Calculated properties

DFT-HSE06 predicts that Y on Al's site next to interstitial O in alpha-Al2O3 in R-3c (charge +1, spin 1/2, about C1 symmetry, nucleus: O with 1 O at 1.32 Å, 1 Al at 1.79 Å and 1 Y at 2.45 Å, part of the defect and with the most spin) has an integrated p spin density inside the atomic PAW sphere of 0.444 electrons.